Simulation summary

MnReS4 [P-1], -2.25% [001] uniaxial strain, lateral dimensions fixed
functional: PBE+D3(BJ)
E_strain: 6.809 meV atom⁻¹
tension-positive uniaxial stress: -5.525 GPa

Ge3Si3P4As2, two-dimensional crystal, +1% equibiaxial in-plane strain
functional: PET-OMat-S+D3(BJ) (machine-learned potential)
E_strain: 1.870 meV atom⁻¹
mean in-plane stress (σxx + σyy)/2 (negative in compression): 0.933 N/m

SnSeN2S [I-4m2], ε_[110] = +1%, uniaxial
functional: WC
E_strain: 0.378 meV atom⁻¹
tension-positive uniaxial stress: 0.940 GPa

tetragonal BaTiO3 [P4mm], +2% biaxial strain in the (001) plane, other dimensions held
functional: CHGNet 0.3.0+D3(BJ) (machine-learned potential)
E_strain: 11.72 meV atom⁻¹
mean biaxial stress (tension positive): 6.827 GPa

Sc5In2N7 [I4/mmm], -0.75% (001) biaxial strain
functional: GGA-PBEsol
E_strain: 1.854 meV atom⁻¹
mean biaxial stress (tension positive): -3.248 GPa

TiMo7 [C2/m], -3% [001] uniaxial strain, lateral dimensions fixed
functional: PET-OMAD-S (machine-learned potential)
E_strain: 15.09 meV atom⁻¹
tension-positive uniaxial stress: -11.10 GPa

SnSi5 [P3m1], (0001) biaxial strain, ε∥ = +1%, ε⊥ = 0
functional: GGA-PBE
E_strain: 2.604 meV atom⁻¹
mean biaxial stress (tension positive): 1.788 GPa

RbCuTiN2 [P-4m2], ε_[100] = +3%, uniaxial
functional: PET-MAD-S 1.6 (machine-learned potential)
E_strain: 4.912 meV atom⁻¹
tension-positive uniaxial stress: 3.368 GPa

SrTaNb2O6 [Amm2], ε_[001] = -0.8%, uniaxial
functional: SevenNet-l3i5 (machine-learned potential)
E_strain: 0.531 meV atom⁻¹
tension-positive uniaxial stress: -1.626 GPa

Sn2SeTe [Cm], +1.5% [001] uniaxial strain, lateral dimensions fixed
functional: GGA-PBEsol
E_strain: 1.372 meV atom⁻¹
tension-positive uniaxial stress: 1.185 GPa

SnGe2Si2 [Cm], -2% (100) biaxial strain
functional: GFN1-xTB (tight binding)
E_strain: 8.015 meV atom⁻¹
mean biaxial stress (tension positive): -2.620 GPa

PbSb2O6-type strontium metaantimonate, -1.5% (0001) biaxial strain
functional: GGA-PBE
E_strain: 6.035 meV atom⁻¹
mean biaxial stress (tension positive): -4.133 GPa

MoRu [P-6m2], -0.8% (0001) biaxial strain
functional: PET-MAD-S 1.6 (machine-learned potential)
E_strain: 1.655 meV atom⁻¹
mean biaxial stress (tension positive): -2.313 GPa

WNbCo6 [P4/mmm], +2.4% (001) biaxial strain
functional: PET-MAD-S 1.6 (machine-learned potential)
E_strain: 16.25 meV atom⁻¹
mean biaxial stress (tension positive): 9.139 GPa

cubic barium zirconium oxide [Pm-3m], +2.4% [001] uniaxial strain, lateral dimensions fixed
functional: GGA-PBEsol
E_strain: 7.446 meV atom⁻¹
tension-positive uniaxial stress: 6.800 GPa

ZnS [P3m1], +6.75% shear strain between [1-100] and [11-20]
functional: Stillinger-Weber (force field)
E_strain: 7.447 meV atom⁻¹
shear stress σs: 2.033 GPa